Simulation summary

Compound & Space group & System & Method & Result \\
\hline
tetragonal Be$_3$CoS$_4$ & I$\bar{4}$2m & - & hybrid DFT (HSE06) & computed band gap 3.05 eV \\
monoclinic ordered Hf$_{0.5}$Ti$_{0.5}$O$_2$ & P2$_1$/c & - & DFT (r2SCAN) & magnetic moment 0.00 μB per atom \\
monoclinic InS & P2/m & - & DFT (r2SCAN) & bulk modulus 26 GPa \\
hexagonal Sc₂PbN & P6₃/mmc & - & DFT (PBEsol) & bulk modulus 110 GPa \\
trigonal Mo$_2$Si$_2$O$_7$ & P$\bar{3}$1m & - & r²SCAN+U, at 300 K with vibrations & volume at 300 K with vibrations by r2SCAN+U 13.38 Å³ per atom \\
rhombohedral K$_3$TaSeS$_3$ & R3m & - & r²SCAN+rVV10 & formation energy -1.42 eV per atom \\
GaAsO4 & Cmmm & temperature: 300, grain: 20 & DFT (r2SCAN) & lattice thermal conductivity along c at 300 K by the Boltzmann equation in r2SCAN 41.03 W/(m K) \\
orthorhombic YTe$_3$ & Cmcm & - & r²SCAN+rVV10 & difference between the highest and the lowest plasma frequency 6.81 eV \\